Simulation summary

Within PBEsol+DMFT, Nb<sub>2</sub>MoCo (Fm-3m) is found to have a largest long-lived d-shell local moment in the paramagnetic state of 0.639 μB, a largest instantaneous d-shell magnetic moment of 1.732 μB and a quasiparticle mass renormalization of 1.718.

The (110) surface of Nb<sub>4</sub>Mn<sub>5</sub>Al (P4/mmm) (thickness t = 4.3 Å) was studied in PBEsol+DMFT, where its largest long-lived d-shell local moment in the paramagnetic state equals 1.870 μB, its largest instantaneous d-shell magnetic moment equals 2.654 μB and its quasiparticle mass renormalization equals 2.596.